Simulation summary

Ti3RuNiCu (P4mm, tetragonal) was studied in HSE12, where its average volume per atom equals 14 Å^3/atom.

Within LDA, ordered Ge0.4Si0.6 (Imm2, orthorhombic) is found to have an average volume per atom of 20 Å^3/atom.

PdAuZn (I4mm, tetragonal) (+2.25% biaxial strain in the (001) plane) was studied in HSE, where its average volume per atom equals 16 Å^3/atom.

MoSSe (P3m1, trigonal) was studied in rVV10, where its average volume per atom equals 20 Å^3/atom.

ordered Sn0.2Ge0.1Si0.7 (R3m, rhombohedral) was studied in r²SCAN, where its average volume per atom equals 23 Å^3/atom.

Within GGA-PBEsol, ZrRu2Sb (P4/mmm, tetragonal) is found to have an average volume per atom of 17 Å^3/atom.

LaFBrI (R3m) was studied in r²SCAN+D3(BJ), where its average volume per atom equals 29 Å^3/atom.

ordered Hg0.75Zn0.25S0.25Te0.75 (R3m, rhombohedral) was studied in LDA, where its average volume per atom equals 30 Å^3/atom.